Calculated properties

the gas-phase ligand exchange MnCp2 + AlH3 → MnHCp + AlH2Cp by collision-limit rate theory on ωB97M-V//ωB97X-D3(BJ) (remark: not checked against measurements; no saddle was found, and the real rate may be far lower; a ground state's spin is unsure) -> upper bound on log10(k∞/cm³ molecule⁻¹ s⁻¹) at 100 °C -12.8, upper bound on log10(k∞/cm³ molecule⁻¹ s⁻¹) at 200 °C -11.7, upper bound on log10(k∞/cm³ molecule⁻¹ s⁻¹) at 300 °C -11.0, upper bound on log10(k∞/cm³ molecule⁻¹ s⁻¹) at 400 °C -10.4
amorphous 2:3:1 indium-gallium-zinc oxide, O atom (of a hydroxyl; neighbours Ga at 1.88 Å (which has 4 O), Ga at 1.95 Å (5 O); H at 1.011 Å; 1.01 Å from the defect) at interstitial H (charge +1; as a hydroxyl; nearest metals Ga at 2.3 Å, Ga at 2.5 Å, Ga at 2.5 Å, Ga at 2.9 Å and Zn at 3.0 Å) by DFT (r2SCAN) (remark: not checked against measurements; a learned potential made the glass; includes a lasting rearrangement of the glass; without the cell's charged background, about 0.2 eV higher per unit of positive charge; with the core hole its sign may differ) -> initial-state O 1s core-level binding energy shift relative to the O average in the defect-free film 0.46 eV, O 1s binding energy shift in the initial-state approximation, relative to the same atom without the defect 0.82 eV
lone Ir adatom on 1.5% biaxially compressed Pt(111) by DFT-PBEsol (remark: the same calculation in r2SCAN+rVV10 missed its lab check on metal adatoms) -> atomic adsorption energy with respect to the isolated atom (negative means binding) -5.357 eV
rutile germanium dioxide (P4₂/mnm, No. 136), C-for-O substitution (C_O), q = -1, spin S = 1/2 by HSE06 (partly with r2SCAN force constants) + T-matrix (remark: not checked against measurements; the defect's scattering is probably a little low; a charged defect's resonance can depend on the cell's size; leaves out scattering by the defect's spin or reorientation) -> lowest resonance frequency of phonon scattering from scattering phase shifts, sharp and broad resonances alike 6.2 THz
bare non-crystalline Al₂O₃, C atom (bonded to 3 H and C; one of 2 alike) of intact adsorbed acetylacetone (enol), adsorption density 0.90 nm⁻² by PBEsol ΔSCF on r2SCAN+rVV10 geometries (remark: not checked against measurements; one small patch, and a learned potential made the glass; at best metastable, as a reacted form is lower) -> core-level C 1s binding-energy shift relative to C bonded to 3 H and C in gaseous Hacac, a mean over 2 such atoms -0.24 eV
amorphous Si3N4 with 4.3 F and 4.3 NH per nm², O atom (in O2; bonded to O) of reacted O3 (split into O (on N) and O2 (on Si)), coverage 0.86 per nm² by PBEsol ΔSCF on r2SCAN+rVV10 geometries (remark: its lab check passed, but had no case like this; one small patch, and a learned potential made the glass; the surface is metastable, as it has a lower form; other products may be lower; less sure, as electrons probably drifted into a level that the hole pulls down) -> O 1s BE (vs. E_vac of the adsorbate-free surface, one-point calibration to experiment) 536.78 eV
bixbyite indium oxide (Ia3̄, No. 206), Ni interstitial (Niᵢ), 1E20 defects/cc, defect charge +4, free-carrier scattering off by PBEsol (partly with r2SCAN force constants) + T-matrix and Boltzmann transport (remark: the same calculation in r2SCAN missed its lab check on dopants that give free carriers; the defect's scattering is probably a little low) -> phonon thermal conductivity degradation (T = 300 K) 43 %, added lattice thermal resistivity Δ(1/κL) at 300 K 58 m K/kW
the reaction Ru(C6H6)(chd)* → Ru(cyclo[CH2CHCHCHCHCH])(C6H6)* + H* on Al-terminated RuAl(100) precovered with 6.2 CH3 per nm², 1.61 nm² cell, chd: 1,3-cyclohexadiene by optB88-vdW//rev-vdW-DF2 (remark: the same calculation in rev-vdW-DF2 missed its lab check on clean surfaces' barriers) -> reaction barrier measured from the adsorbed reactant 0.84 eV, change in apparent activation energy relative to the clean surface, both measured from the gas phase -0.20 eV
Al(C₂H₅)₃Cl adsorbed on Al/Cu-terminated θ-CuAl₂(101) by RPBE//rev-vdW-DF2 (remark: the same calculation in rev-vdW-DF2 missed its lab check) -> formation energy referenced to solid Al and gas-phase CH₄, HCl and H₂ 3.96 eV
β-Ga2O3 (C2/m), Be on Ga's site next to S on O's site, charge 0, spin 1/2, on the Ga site with 4 O at a mean 1.84 Å and the O site with 3 Ga at a mean 1.91 Å, about Cs symmetry, nucleus: S with 1 Be at 2.17 Å and 2 Ga at 2.32 Å, part of the defect and with the most spin by hybrid DFT (HSE06) (remark: this charge is never the stable one; the isotropic part lacks core polarization) -> ³³S A-tensor eigenvalue with the smallest absolute value -54.8 MHz, sulfur-33 hyperfine interaction principal value of second-largest magnitude -55.9 MHz, ³³S principal hyperfine coupling constant of largest magnitude 170 MHz
freestanding (001)-oriented Hf₀.₅Zr₀.₅O₂ thin film 6 cation layers thick, cut from the ferroelectric orthorhombic Pca2_1 phase, P along c, Hf/Zr alternating planes, 1×2, +P face capped with 2 OH⁻ and −P face with 2 H⁺, 1×Zn_Hf and 1×V_O per 53 Å² cell, dopants in the topmost cation layer at the H⁺-capped −P face by r2SCAN on r2SCAN+rVV10 geometries (remark: the same calculation in r2SCAN+rVV10 missed its lab check; includes a lasting rearrangement of the host; the doped film is only metastable with the dopants in the middle; includes a rearrangement of a face with the dopants in the middle) -> segregation energy from the film center, negative if favorable -1.192 eV per Zn
wurtzite ZnO alloyed with Li and Al at 8.33% and 8.33% of the cation sites, respectively, zero stress, one Zn₄₀Li₄Al₄O₄₈ special quasirandom structure (SQS) by r2SCAN+rVV10 -> mean Zn charge state from Bader partitioning, positive for electron loss 1.28 e
(1̄11)-oriented monoclinic ZrO₂ after surface hydroxylation (4.5 × 10¹⁴ OH/cm² in bridging sites), F atom (bonded to S; one of 5 alike) of intact adsorbed SF6, adsorption density 0.75 nm⁻² by r2SCAN ΔSCF on r2SCAN+rVV10 geometries (remark: its lab check passed, but had no case like this; less sure, as electrons probably drifted into a level that the hole pulls down) -> F 1s BE (vs. E_vac of the adsorbate-free surface, one-point calibration to experiment) 693.72 eV
SiH₂(GeH₃)-GeH₃ + NH₄⁺/F⁻ (aqueous Si–Ge cleavage, SiGe cluster model), 3 more waters included explicitly, 1 mol dm⁻³ etchant with its components already associated, proceeds associatively by PBE0-D3(BJ)/SMD//B3LYP-D4 (remark: this method missed its lab check) -> free energy of the pre-reaction complex with respect to the isolated reactants at 25 °C 24.0 kJ mol⁻¹, ΔG of TS1 for Si-F bond formation at 25 °C with respect to the separate reactants 71.1 kJ mol⁻¹, G_rel of the 1st intermediate (adduct, T = 25 °C, referenced to separated reactants) 53.0 kJ mol⁻¹, Gibbs free energy change at 25 °C from the separated reactants to the second intermediate, with the bond broken and a new group bonded to the central atom 78.9 kJ mol⁻¹, ΔG(INT3) vs. separated reactants (bond broken, new group on the center, 25 °C) 85.9 kJ mol⁻¹, fourth transition-state free energy with respect to infinitely separated reactants (hydrogen transfer, 25 °C) 95.9 kJ mol⁻¹
monoclinic hafnium oxide, Sr–Ti defect pair (Sr_Hf–Ti_Hf), charge -1, spin 1/2, about C1 symmetry, nucleus: Ti with 6 O at 1.84 to 2.17 Å, part of the defect, 2.85 Å from the atom with the most spin by hybrid DFT (HSE06) (remark: this charge is never the stable one) -> N↑ − N↓ in the atom's Voronoi cell -0.018 electrons, site-projected net spin of s character (PAW sphere) -0.001 electrons, Np↑ − Np↓ in the atom's PAW sphere -0.001 electrons, atomic d spin population ρd (PAW sphere) -0.017 electrons
α-cristobalite SiO₂(101) surface with 4.9 single silanol groups per nm², band of the rock of CH3 bonded to Si (mixed with the antisymmetric Si-C stretch of CH3 bonded to Si; the 3rd highest in wavenumber of 3 such; one mode per cell) at the reacting site before the step O-SiMe3* + BCl3 → O-BCl2* + SiMe3Cl (earlier: SiMe3(NMe2) binds at O-H and loses NMe2 as HNMe2), 1.6 nm² supercell by DFT-PBEsol (remark: not checked against measurements; rough, from few k-points) -> integrated IR absorption intensity per cell, summed over both in-plane polarisations 12 km/mol